Simulation summary

With LAK ΔSCF on r2SCAN geometries, we obtain for an In atom (neighbours O at 2.05, 2.05, 2.06, 2.21 and 2.30 Å; nearest metal Zn at 3.12 Å; 2.61 Å from the defect) at interstitial H (charge +1; as a hydroxyl; nearest metals In at 2.6 Å, In at 2.7 Å, In at 2.7 Å, Zn at 2.7 Å and Zn at 3.6 Å) in underdense amorphous InGaZnO4 of density 5.24 g/cm³ (remark: not checked against measurements; a learned potential made the glass; without the cell's charged background, about 0.2 eV higher per unit of positive charge) a ΔEB(In 3d) with respect to the pristine-film In average of 0.05 eV.

Calculations on an In atom (with a share of the trapped electrons; neighbours O at 2.05, 2.15, 2.21 and 2.24 Å; nearest metal Ga at 2.60 Å; 4.67 Å from the defect) at an O vacancy holding one H (charge -1; as H on metal; the missing O was bonded to 2 In, 1 Ga and 1 Zn; nearest metals In at 2.0 Å, Zn at 2.0 Å, Ga at 2.5 Å, In at 2.6 Å and Zn at 3.1 Å) in amorphous In-Ga-Zn oxide (In:Ga:Zn = 1:3:6) with r2SCAN ΔSCF (remark: not checked against measurements; a learned potential made the glass; the structure isn't a minimum in HSE06; metals trap two of the electrons, and in HSE06 such forms are almost never as stable as charge +1; includes a lasting rearrangement of the glass; without the cell's charged background, about 0.2 eV higher per unit of positive charge) yield a ΔEB(In 3d) with respect to the pristine-film In average of -0.38 eV.

Calculations on an In atom (with a share of the trapped electrons; neighbours O at 2.09, 2.21, 2.27 and 2.51 Å; nearest metal In at 2.77 Å; 4.6 Å from the defect) at interstitial H (charge -1; as a hydroxyl; nearest metals Ga at 2.4 Å, Ga at 2.7 Å, In at 2.7 Å, Ga at 2.9 Å and Ga at 3.6 Å) in amorphous In-Ga mixed oxide with a molar In-to-Ga ratio of 1:5 with r2SCAN ΔSCF (remark: not checked against measurements; a learned potential made the glass; metals trap two of the electrons, and in HSE06 such forms are almost never as stable as charge +1; includes a lasting rearrangement of the glass; without the cell's charged background, about 0.2 eV higher per unit of positive charge) yield a ΔEB(In 3d) with respect to the pristine-film In average of -0.42 eV.

Calculations on an In atom (bonded to 5 O at 2.06 to 2.24 Å; 2.6 Å from the defect's centre; 4.1 Å into the amorphous InGaZnO4 from the interface) at an O vacancy (charge +2; 6.5 Å into the amorphous InGaZnO4 from the interface) in a stack of amorphous HfO2 on amorphous InGaZnO4 with r2SCAN ΔSCF on HSE06 geometries (remark: atoms' shifts narrowly missed their lab check; one small model of the interface) yield an In 3d chemical shift relative to the same atom in the absence of the defect of 0.72 eV.

With LAK ΔSCF on r2SCAN geometries, we obtain for an In atom (with a share of the trapped electrons; neighbours O at 2.10, 2.15, 2.21 and 2.53 Å; nearest metal In at 2.83 Å; 4.74 Å from the defect) at interstitial H (charge -1; as a hydroxyl; nearest metals Ga at 2.4 Å, In at 2.6 Å, In at 2.7 Å, In at 3.2 Å and In at 3.2 Å) in amorphous In-Ga-Zn-O (In:Ga:Zn = 2:2:1) (remark: not checked against measurements; a learned potential made the glass; metals trap two of the electrons, and in HSE06 such forms are almost never as stable as charge +1; includes a lasting rearrangement of the glass; without the cell's charged background, about 0.2 eV higher per unit of positive charge) a ΔEB(In 3d) with respect to the pristine-film In average of -0.57 eV.

With LAK ΔSCF on r2SCAN geometries, we obtain for an In atom (with a share of the trapped electrons; neighbours O at 2.14, 2.17 and 2.18 Å; nearest metal In at 3.07 Å; 1.49 Å from the defect) at an O vacancy (charge 0; the missing O was bonded to 4 In; nearest metals In at 1.5 Å, In at 2.1 Å, In at 2.2 Å, In at 2.6 Å and Zn at 3.7 Å) in amorphous In-Ga-Zn-O (In:Ga:Zn = 5:1:6) (remark: not checked against measurements; a learned potential made the glass) a ΔEB(In 3d) with respect to the pristine-film In average of -0.33 eV.

Calculations on an In atom (with a share of the trapped electrons; neighbours O at 2.14, 2.14, 2.39 and 2.46 Å; nearest metal Zn at 2.60 Å; 1.85 Å from the defect) at an O vacancy holding one H (charge -1; as H on metal; the missing O was bonded to 2 In and 2 Zn; nearest metals Zn at 1.6 Å, In at 1.9 Å, Zn at 2.3 Å, In at 2.8 Å and Zn at 3.5 Å) in amorphous In-Ga-Zn oxide (In:Ga:Zn = 1:1:2) with LAK ΔSCF on r2SCAN geometries (remark: not checked against measurements; a learned potential made the glass; metals trap two of the electrons, and in HSE06 such forms are almost never as stable as charge +1; without the cell's charged background, about 0.2 eV higher per unit of positive charge) yield a ΔEB(In 3d) with respect to the pristine-film In average of -0.40 eV.

Calculations on an In atom (with a share of the trapped electrons; neighbours O at 2.21, 2.27, 2.40 and 2.50 Å; nearest metal Zn at 2.63 Å; 2.54 Å from the defect) at interstitial H (charge -1; as a hydroxyl; nearest metals In at 2.5 Å, Zn at 2.7 Å, In at 2.7 Å, In at 2.8 Å and Zn at 3.1 Å) in amorphous In-Ga-Zn-O (In:Ga:Zn = 3:1:1) with HSE06 ΔSCF on r2SCAN geometries (remark: not checked against measurements; a learned potential made the glass; it may ionize in a larger cell; metals trap two of the electrons, and in HSE06 such forms are almost never as stable as charge +1; without the cell's charged background, about 0.2 eV higher per unit of positive charge) yield a ΔEB(In 3d) with respect to the pristine-film In average of -0.62 eV.

Calculations on an In atom (neighbours O at 2.03, 2.06, 2.06 and 2.11 Å; nearest metal Zn at 3.15 Å; 2.37 Å from the defect) at an O vacancy (charge +2; the missing O was bonded to 3 In and 1 Ga; nearest metals In at 2.2 Å, In at 2.4 Å, Ga at 2.6 Å, In at 2.8 Å and In at 3.8 Å) in amorphous In-Ga-Zn-O (In:Ga:Zn = 4:1:1) with LAK ΔSCF on r2SCAN geometries (remark: not checked against measurements; a learned potential made the glass; without the cell's charged background, about 0.2 eV higher per unit of positive charge) yield a ΔEB(In 3d) with respect to the pristine-film In average of 0.80 eV.

Calculations on an In atom (neighbours O at 2.11, 2.21, 2.22, 2.23, 2.45 and 2.51 Å; H at 1.92 Å; nearest metal In at 3.33 Å; 1.92 Å from the defect) at an O vacancy holding one H (charge -1; as H on metal; the missing O was bonded to 3 In; nearest metals In at 1.8 Å, In at 1.9 Å, In at 2.2 Å, In at 3.5 Å and In at 3.5 Å) in amorphous In2O3 (a-In2O3) with HSE06 ΔSCF on r2SCAN geometries (remark: not checked against measurements; a learned potential made the glass; it may ionize in a larger cell; metals trap two of the electrons, and in HSE06 such forms are almost never as stable as charge +1; without the cell's charged background, about 0.2 eV higher per unit of positive charge) yield a ΔEB(In 3d) with respect to the pristine-film In average of -0.06 eV.

With r2SCAN ΔSCF, we obtain for an In atom (neighbours O at 2.11, 2.23, 2.24, 2.25 and 2.62 Å; H at 1.73 Å; nearest metal Ga at 3.12 Å; 1.73 Å from the defect) at interstitial H (charge -1; as H on metal; nearest metals In at 1.7 Å, Ga at 2.6 Å, Zn at 2.7 Å, Ga at 2.8 Å and Zn at 3.1 Å) in amorphous In-Ga-Zn-O (In:Ga:Zn = 2:1:3) (remark: not checked against measurements; a learned potential made the glass; usually not the lowest form at this charge; includes a lasting rearrangement of the glass; without the cell's charged background, about 0.2 eV higher per unit of positive charge) a ΔEB(In 3d) with respect to the pristine-film In average of -0.06 eV.

With HSE06 ΔSCF on r2SCAN geometries, we obtain for an In atom (with a share of the trapped electrons; neighbours O at 2.13, 2.28 and 2.31 Å; nearest metal In at 3.19 Å; 3.54 Å from the defect) at interstitial H (charge -1; as a hydroxyl; nearest metals Zn at 2.4 Å, Zn at 2.5 Å, In at 2.7 Å, In at 2.7 Å and In at 3.5 Å) in amorphous In-Zn mixed oxide with a molar In-to-Zn ratio of 5:1 (remark: not checked against measurements; a learned potential made the glass; it may ionize in a larger cell; metals trap two of the electrons, and in HSE06 such forms are almost never as stable as charge +1; includes a lasting rearrangement of the glass; without the cell's charged background, about 0.2 eV higher per unit of positive charge) a ΔEB(In 3d) with respect to the pristine-film In average of -0.50 eV.

With HSE06 ΔSCF on r2SCAN geometries, we obtain for an In atom (with a share of the trapped electrons; neighbours O at 2.11, 2.12, 2.14 and 2.31 Å; nearest metal Ga at 2.75 Å; 1.92 Å from the defect) at an O vacancy (charge 0; the missing O was bonded to 3 In and 1 Ga; nearest metals Ga at 1.6 Å, In at 1.9 Å, In at 2.4 Å, In at 2.4 Å and Ga at 3.5 Å) in amorphous In-Ga-Zn-O (In:Ga:Zn = 2:1:2) (remark: not checked against measurements; a learned potential made the glass) a ΔEB(In 3d) with respect to the pristine-film In average of -0.09 eV.

Calculations on an In atom (neighbours O at 2.15, 2.15, 2.22, 2.33 and 2.44 Å; H at 1.91 Å; nearest metal Zn at 3.16 Å; 1.91 Å from the defect) at interstitial H (charge -1; as H on metal; nearest metals In at 1.9 Å, In at 2.1 Å, In at 3.6 Å, In at 3.7 Å and In at 3.8 Å) in amorphous In-Zn mixed oxide with a molar In-to-Zn ratio of 2:1 with r2SCAN ΔSCF (remark: not checked against measurements; a learned potential made the glass; usually not the lowest form at this charge; without the cell's charged background, about 0.2 eV higher per unit of positive charge) yield a ΔEB(In 3d) with respect to the pristine-film In average of 0.01 eV.

Calculations on an In atom (neighbours O at 2.04, 2.04, 2.18, 2.18 and 2.29 Å; nearest metal Zn at 2.92 Å; 2.57 Å from the defect) at interstitial H (charge +1; as a hydroxyl; nearest metals In at 2.6 Å, Ga at 2.6 Å, In at 2.7 Å, Ga at 2.8 Å and In at 2.8 Å) in amorphous In-Ga-Zn-O (In:Ga:Zn = 2:1:1) with r2SCAN ΔSCF (remark: not checked against measurements; a learned potential made the glass; without the cell's charged background, about 0.2 eV higher per unit of positive charge) yield a ΔEB(In 3d) with respect to the pristine-film In average of 0.49 eV.

With r2SCAN ΔSCF, we obtain for an In atom (neighbours O at 2.08, 2.10, 2.10, 2.16, 2.22 and 2.48 Å; nearest metal In at 3.20 Å) in amorphous In-Ga-Zn-O (In:Ga:Zn = 1:2:1) (defect-free, quenched sample 4) (remark: not checked against measurements; a learned potential made the glass) a ΔEB(In 3d) with respect to the pristine-film In average of -0.29 eV.